Calculated properties

crystal; space group; theory; remark; result
Cs3KPo2; P-4m2; r2SCAN with spin–orbit coupling; -; "valence spin splitting 3 meV; valence spin splitting coefficient α 0.07 eV Å; conduction spin splitting 0.00 meV"
V4SiC2S; P-6m2; DFT (r2SCAN); -; "interband ε2 (3 eV) 12; interband ε2 (5 eV) 13"
MoRhIr2; Ama2; DFT (r2SCAN); -; computed band gap 0.00 eV
MnZrSe4; C2/m; r2SCAN+rVV10; -; bulk modulus 33 GPa
Ti2PbC MAX phase; -; DFT (r2SCAN); metallic, and in good metals electrons carry most of the heat; "bulk over shear modulus 1.60; longitudinal sound speed 5.31 km/s; transverse sound speed 3.10 km/s; mean sound speed 3.44 km/s; Debye temperature 410 K; minimum lattice thermal conductivity 1.0 W/(m K)"
Ba2InGa3Al4; P-4m2; DFT (r2SCAN); -; volume 23.6 Å³/atom
La2Rh5Zn12; R-3m; DFT (r2SCAN); -; "unscreened plasma energy of free electrons 2.72 eV; lowest plasmon 12.46 eV; plasmonic quality −ε1/ε2 at 633 nm 0.34; sunlight absorbed by an opaque piece 38 %; daylight through a 10 nm film 25 %; width of hyperbolic range 0.00 eV"
Sb2OF8; P2/c; r2SCAN+rVV10 shifted to the HSE06 gap; -; "refractive index at long wavelengths 1.54; electronic permittivity 2.38; refractive index at 589 nm 1.56; birefringence at long wavelengths 0.043; birefringence at 589 nm 0.048; Abbe number 48"
Na2BaSiO4; I-42m; r2SCAN with spin–orbit coupling; -; r2SCAN gap with the coupling 4.73 eV
La3CoTe; P63/m; r2SCAN+rVV10; -; computed band gap 0.00 eV
Sr4SnSbO; Cmcm; r2SCAN+rVV10; -; energy of formation -1.56 eV/atom
C10H21ClCuN3Si; P-1; r2SCAN+rVV10; -; "mean Bader basin volume (N) 12.3 Å³; mean Bader basin volume (H) 6.5 Å³; mean Bader basin volume (Cu) 18.9 Å³; mean Bader basin volume (Si) 4.2 Å³; mean Bader basin volume (C) 9.3 Å³; mean Bader basin volume (Cl) 31.7 Å³"